DFT results

* CH2C(C)NCHC adsorbed on Ni(111): r2SCAN+rVV10//rev-vdW-DF2 (remark: the same calculation in rev-vdW-DF2 missed its lab check) ΔE_form with CH4, NH3 and H2 gases as the energy reference 7.88 eV
* pristine RuAl (110) facet, F atom (bonded to Si, and to Al of the surface; one of 2 alike) of intact adsorbed SiF4, at a coverage of 1.00/nm²: r2SCAN on r2SCAN+rVV10 geometries (remark: partly dissociated, with a bond stretched by over 18%; at best metastable, as a reacted form is lower) Bader charge on F in the ground state -0.91 e, F Bader charge (core-hole state, incl. hole charge) -0.14 e, screening electrons gained by the adsorbate with the core hole (Bader count, which overstates charge transfer) 0.50
* gaseous BH2(SiMe3), name: (trimethylsilyl)borane: binary-encounter-Bethe (BEB) theory on Hartree-Fock orbitals with an ωB97M-V threshold (remark: not checked against measurements) maximum of the total ionization cross section σ_ion(E) for electron collisions 14.9 Å², electron ionization (EI) cross-section peak energy 69 eV
* gaseous Co(CO)(NO), name: carbonyl(nitrosyl)cobalt: ωB97X-D3(BJ) ZPVE 0.396 eV, lowest harmonic vibrational wavenumber 57 cm^-1, max. harmonic vib. freq. 2156 cm^-1
* lutetium-doped wurtzite GaN (4.17% of cation sites), zero stress, one Ga46Lu2N48 SQS supercell, best unconstrained minimum-energy path found for switching 48 f.u.: PBEsol (remark: not checked against measurements) activation barrier for ferroelectric switching 107.6 meV per formula unit
* SiF2 adsorbate on the Co/Si-terminated CoSi2(110) facet: r2SCAN+rVV10//rev-vdW-DF2 (remark: the same calculation in rev-vdW-DF2 missed its lab check on binding energies) G_ads (harmonic), 10 Pa, 200 °C -1.16 eV, G_ads (harmonic), 10 Pa, 300 °C -0.91 eV, G_ads (harmonic), 10 Pa, 400 °C -0.66 eV
* a-SiN:H with 20 at.% H (Si44N62H26 model), reaction Si-H + H2S → Si-SH + H2 of one molecule with one Si-H bond, at one 1.47 Å bond picked as typical, with the attacked Si bonded to 1 H and 3 N, and the leaving H to 1 Si, in the product: r2SCAN+rVV10 (remark: the glass is a bond-switching model) distance between the attacked Si and the S of the molecule 2.12 Å
* silicon–sulfur neutral-atom pair in isolation, lowest unrestricted SCF solution located: scalar-relativistic r2SCAN net unpaired electron count at an internuclear distance of 0.9 Å 0.00, net unpaired electron count at an internuclear distance of 1 Å 0.00, net unpaired electron count at an internuclear distance of 1.1 Å 0.00, net unpaired electron count at an internuclear distance of 1.2 Å 0.00, net unpaired electron count at an internuclear distance of 1.3 Å 0.00, net unpaired electron count at an internuclear distance of 1.4 Å 0.00
* amorphous TiO2 with 4.1 OH per nm², reaction O-[C5H13O2Si]* + Hf(NMe2)4 → O-Hf(NMe2)3* + [C5H13O2Si]NMe2* (Hf(NMe2)4 = tetrakis(dimethylamido)hafnium) at a full inhibitor layer of trimethoxy(propyl)silane (bound by Si(nPr)(OMe)3 + H* → SiC5H13O2* + CH4O; 2.0 per nm²), less one molecule per cell,, 1.46 nm² cell: rev-vdW-DF2//r2SCAN+rVV10 (remark: not checked against measurements; one patch of a glass that a learned potential made; other bonds change too) reaction energy with the products still adsorbed, referenced to the separated reactants -0.50 eV
* H atom loss from gaseous CH2I to form CHI: B2GP-PLYP-D3(BJ)//ωB97X-D3(BJ) (remark: not checked against measurements; a ground state's spin is unsure) 0 K bond dissociation energy 4.45 eV
* RuCp2 adsorbed on Si(100)-(2×1), with one F on each dimer atom, intact molecule, surface coverage 0.85 nm^-2: r2SCAN+rVV10 (remark: the gap nearly closes, so it's sensitive to the cell and method) min. nonbonded d(Ru···F), Ru in adsorbate, F in surface 3.57 Å
* 4H-SiC in #186, O_i–V_Si pair, 4H polytype, charge -1, spin 1/2, on the hexagonal site of Si, about Cs symmetry, nucleus: Si with 4 C at 1.82 to 1.89 Å, 1.82 Å from the atom with the most spin, mean of 2 alike: PBEsol on HSE06 geometries N↑ − N↓ in the atom's Voronoi cell 0.015 electrons